Simulation summary

Compound & Case & Theory & Remark & Result \\
\hline
amorphous SiO2 with 1.4 free OH per nm² & etch step (*O)Si(OH)3 + H2O(g) + H2O(g) → *OH + H2O(g) + Si(OH)4(g) (H2O breaking the last Si-O back bond, with a second H2O as the proton's relay; once the site has reacted with 2 H2O), at the Si that starts bonded to O at 1.62, O at 1.63, O at 1.63 and O at 1.64 Å, whose 1.64 Å bond breaks, 1.45 nm² cell & r²SCAN+rVV10 & one patch of a glass that a learned potential made; one site of one small amorphous model; the surface is metastable, as it has a lower form & calculated gap of the thin slab with its surface states (before the step) 5.92 eV; calculated gap of the thin slab with its surface states (after the step, with any gaseous product gone) 6.01 eV \\
Si(100)(2×1) with two Cl atoms per dimer (one on each Si) & etch step ClF3(g) → ClF (near the surface, with no covalent bond to it) + F (held as an anion, near the surface but with no covalent bond to it) + F (on the site's own Si), with the surface's Si-Si parted (the first reaction of ClF3 near the Si-Si dimer bond of (*Si)2(*SiCl)SiCl), 1.18 nm² surface cell & HSE06-D3(BJ)//r²SCAN+rVV10 & its k-points omit Γ, so the gap may be too wide & calculated gap of the thin slab with its surface states (before the step) 1.95 eV; highest occupied level of the slab (before the step, relative to vacuum) -6.55 eV; lowest unoccupied level of the slab (before the step, relative to vacuum) -4.60 eV; calculated gap of the thin slab with its surface states (at the transition state) 0.92 eV \\